compound, system, theory, Al Bader charge (ground state) [e], Bader charge of Al with the core hole (hole charge included) [e]
clean (0001)-oriented α-Al₂O₃ surface, "surface Al atom (bonded to 3 O, and to Br of the adsorbate; 0.2 Å above the adsorbate-free surface's top heavy atom) beside intact adsorbed Br2, at a coverage of 0.73/nm²", r2SCAN on r2SCAN+rVV10 geometries, 2.45, 2.83